Calculated properties

1. Si(111), with one H on each top Si atom, etch step (*Si)GeCl3 + HCl(g) → *SiH + GeCl4(g) (HCl breaking the last Ge-Si back bond), 1.15 nm² cell: HSE06-D3(BJ)//r2SCAN+rVV10 (remark: r2SCAN+rVV10 missed its lab check on barriers) activation barrier (from the adsorbed state) 2.56 eV, transition-state energy (relative to the separated reactants) 2.30 eV, reverse barrier (from the adsorbed products) 2.27 eV, overall barrier (largest rise from any state to a later one, desorption included) 2.56 eV
2. methyl-functionalized amorphous SiO2 (model of SiOCH) with 2.8 Si-CH3/nm² and 1.4 OH/nm², reaction OH* + BuCCH → C6H9* + H2O (BuCCH = 1-hexyne), 1.45 nm² cell: ωB97M-V//r2SCAN+rVV10 (remark: r2SCAN+rVV10 missed its lab check on barriers; one patch of a glass that a learned potential made; the slab may have a lower form) activation barrier (from the adsorbed state) 2.65 eV, transition-state energy (relative to the separated reactants) 1.83 eV